r²SCAN gives cubic manganese mononitride (F-43m) a density of states at the Fermi level of 0.69 per eV per atom. r²SCAN+rVV10 gives tetragonal Tl2AgCuCl6 (thallium silver copper chloride) (I4/mmm) a density of states at the Fermi level with spin-orbit coupling of 0.21 per eV per atom. r²SCAN gives double perovskite Sr2LaBiO6 an average QTAIM atomic volume of Sr of 17.3 Å^3, an average QTAIM atomic volume of La of 18.2 Å^3, an average QTAIM atomic volume of Bi of 12.6 Å^3 and an average QTAIM atomic volume of O of 15.6 Å^3. r²SCAN+U gives RbZnPuF6 (Imma) a calculated bandgap energy of 2.21 eV. r²SCAN predicts that triclinic Mn2WSe4 (manganese tungsten selenide) (P1) has an orbital-resolved DOS at EF for W 5d (eV⁻¹ per W atom) of 0.40, an orbital-resolved DOS at EF for Mn 3d (eV⁻¹ per Mn atom) of 0.30 and an orbital-resolved DOS at EF for Se 4p (eV⁻¹ per Se atom) of 0.16. r²SCAN predicts that tetragonal PdAu6Zn intermetallic (I4/mmm) has a calculated E_gap with SO coupling of 0.00 eV. r²SCAN predicts that tetragonal magnesium thioindate (P4_122) has an energy above the convex hull of 0.0 meV per atom, an E_coh of 3.66 eV atom⁻¹ and a mass per unit volume of 4.07 g cm⁻³. Experiment gives MgIn2S4 (spinel, Fd-3m) a density of 4.132 g/cm³ (X-ray density). r²SCAN+U predicts that triclinic Li4Ni7O14 (lithium nickel oxide) (P-1) has a net spin moment of 0.00 μB/atom.